formula & symmetry & functional & ε$_{1}$ at 633 nm & dielectric loss factor ε″ at 633 nm wavelength \\
\hline
Ir$_{3}$MgZr$_{2}$ & #123 & r2SCAN meta-GGA & 0.67 & 23 \\
BaCuP2 & P2/m & r2SCAN meta-GGA & 3.7 & 6.2 \\
Mo$_{3}$W & #123 & r2SCAN meta-GGA & 3.7 & 29 \\
As$_{3}$La$_{6}$P$_{2}$Se & #12 & r2SCAN+rVV10 & 9.1 & 7.3 \\
P$_{2}$PdSe$_{3}$Y$_{6}$ & #12 & r2SCAN meta-GGA & 1.2 & 4.2 \\
CuIrSi$_{2}$Y & #119 & r2SCAN meta-GGA & -3.3 & 11 \\
Au$_{6}$ZnZr$_{2}$ & #12 & r2SCAN meta-GGA & 6.4 & 19 \\
PtCu2Sn8 & C2/m & r2SCAN meta-GGA & -14 & 29 \\